| Crystal | Case | Method | Remark | Energy relative to the bulk β (C2/m) phase and free H2O at 0 K [meV per cation] |
|---|---|---|---|---|
| a free-standing (010) film of 10 cation layers cut from β (C2/m) Ga2O3 | indexed on a 12.2 × 3.0 × 5.8 Å cell, with 10 H2O taken up on each face per 69 Å² cell | r2SCAN+rVV10 | not checked against measurements | -230.0 |